First-principles data

## Cs2BaCd2Se4 (C2/m, No. 12)
r²SCAN results
electron effective mass: 0.26 electron masses